Simulation summary

bare Mo(110), surface Mo atom (bonded to 10 Mo, and to O and Cl of the adsorbate; 0.2 Å above the adsorbate-free surface's top heavy atom) beside intact adsorbed MoO2Cl2, coverage 0.89 per nm² by r²SCAN+rVV10 (remark: partly dissociated, with a bond stretched by over 18%; at best metastable, as a reacted form is lower) => shortest bond length Mo-Mo 2.67 Å, longest bond length Mo-Mo 3.22 Å, bond length Mo-O (to the adsorbate) 2.19 Å, bond length Mo-Cl (to the adsorbate) 2.52 Å